According to r2SCAN+rVV10, RbBiMgTe₃ in P2₁/m, No. 11 has a nearest neighbours (Mg–Te) of 2.77 Å, a nearest neighbours (Bi–Te) of 2.96 Å and a nearest neighbours (Rb–Te) of 3.68 Å.
At the r2SCAN meta-GGA level, ScNbP in Pnma shows a resistivity times mean free path along worst axis of 40.5 ×10⁻¹⁶ Ω m².
At the r2SCAN meta-GGA level, Zr₆GaP₂ in P6̄2m, No. 189 shows an electrons per atom (filled shells, P 3p) of 3.8 and a band centre from the Fermi level (filled shells, P 3p) of -3.86 eV.
At the r2SCAN meta-GGA level, FeCu₂Zn₈ in C2/m, No. 12 shows a resistivity times mean free path along worst axis of 24.5 ×10⁻¹⁶ Ω m².